compound, case, method, remark, result
Si(110) surface with all other surface sites capped by H, "reaction PH2C(CH3)3(g) → PHC(CH3)3* + H* (dissociative adsorption) at two bonded surface atoms (bare Si and bare Si), A = 1.25 nm² per surface cell", transition-state theory on HSE06-D3(BJ)//r2SCAN+rVV10 with a ωB97M-V cluster correction, r2SCAN+rVV10 missed its lab check on barriers, "log10 of the rate constant of crossing the barrier in s⁻¹ (from the adsorbed state, 400 °C) 5.6; log10 of the rate constant of crossing the barrier in s⁻¹ (from the adsorbed state, 600 °C) 7.3; log10 of the rate constant of crossing the barrier in s⁻¹ (from the adsorbed state, 800 °C) 8.4; log10 of the rate constant of crossing the barrier in s⁻¹ (from the adsorbed state, 1000 °C) 9.2"
F-terminated Si₀.₅Ge₀.₅(100)-(2×1) surface with one F per dimer atom, "etch step (*Ge)SiF3 + *Ge-F → *Ge + *Ge + SiF4(g) (SiF4 leaving, with a neighbour's F; once the site has reacted with 2 F2), Si site, starting bonds (Å): F 1.56, F 1.59, F 1.59, Ge 2.36, cell 1.22 nm²", transition-state theory on HSE06-D3(BJ)//r2SCAN+rVV10 with a ωB97M-V cluster correction, r2SCAN+rVV10 missed its lab check on barriers; one random arrangement of the alloy, log10 of the rate constant of crossing the barrier in s⁻¹ (25 °C) 1.8; log10 of the rate constant of crossing the barrier in s⁻¹ (250 °C) 6.6; log10 of the rate constant of crossing the barrier in s⁻¹ (600 °C) 9.1